Computed values

beta-SiC, Au substituting for Si (AuSi), spin magnetic moments of 3 and 2 μB in charge states 0 and -1, respectively
functional: hybrid DFT (HSE06)
remark: the spin is unsure; such values missed their lab check
luminescence band width at 0 K for capture of a hole by the defect with charge -1: 0.30 eV

monoclinic HfO2, Nb-In pair (NbHf–InHf), spin magnetic moments of 0 and 1 μB in charge states 0 and -1, respectively
functional: DD-r2SCAN
remark: the host also self-traps holes; such values missed their lab check
luminescence band width at 0 K for capture of a hole by the defect with charge -1: 0.57 eV